First-principles data

1. ZnAg$_2$SiS$_4$ (Pc, #7), Se$_{\mathrm{S}}$ (site 2 of 4), substitution level 1/16: LDA (remark: doubtful: it includes the strain energy of another functional's geometry) substitutional energy 0.56 eV
2. Zn$_3$WZr$_4$ (P4/mmm, #123), Al$_{\mathrm{Zn}}$ (next to 1 W, 5 Zn and 8 Zr), substitution level 1/12: HSE06 substitutional energy -0.60 eV
3. zinc-blende ZnS (F-43m), B substituting for Zn, 1 in 27: PBEsol (remark: doubtful) substitutional energy 3.23 eV
4. In$_5$S$_8$ (I-4m2, #119), Cd$_{\mathrm{In}}$ (4-fold site), substitution level 1/10: OFR2 (remark: doubtful: it includes the strain energy of another functional's geometry) substitutional energy 1.12 eV
5. Pt$_2$Sn$_2$S$_5$Se$_3$ (P3m1, #156), Ga$_{\mathrm{Pt}}$ (next to 6 S), substitution level 1/6: LDA (remark: doubtful: it includes the strain energy of another functional's geometry) substitutional energy -0.39 eV
6. Pt$_4$S$_3$Se$_3$Te$_2$ (P1, #1), Sb$_{\mathrm{Te}}$ (site 1 of 2), substitution level 1/4: SevenNet-l3i5 (machine-learned potential) (remark: doubtful: it includes the strain energy of another functional's geometry) substitutional energy 0.26 eV
7. zeta′-SnAu$_5$, Fe$_{\mathrm{Au}}$ (next to 9 Au and 3 Sn), substitution level 1/20: AM05 (remark: doubtful: it includes the strain energy of another functional's geometry) substitutional energy 0.89 eV
8. Cu$_2$AgPS$_4$ (I-42m, #121), Hg$_{\mathrm{Cu}}$, substitution level 1/8: r2SCAN+rVV10 substitutional energy 2.17 eV
9. C15 Cr$_2$Nb (Fd-3m, #227), Re$_{\mathrm{Cr}}$, substitution level 1/16: N12 substitutional energy -0.20 eV
10. tetra-auricupride (CuAu), Ga$_{\mathrm{Cu}}$, substitution level 1/16: BEEF-vdW (remark: doubtful: it includes the strain energy of another functional's geometry) substitutional energy -0.23 eV
11. SnSb$_2$Te$_4$ (R-3m, #166), Se$_{\mathrm{Te}}$ (3-fold site), substitution level 1/16: PET-OMAD-S (machine-learned potential) (remark: doubtful: it includes the strain energy of another functional's geometry) substitutional energy -0.11 eV
12. Mn$_2$SrSb$_2$ (P-3m1, #164), S$_{\mathrm{Sb}}$, substitution level 1/12: GAM (remark: doubtful: it includes the strain energy of another functional's geometry) substitutional energy -0.55 eV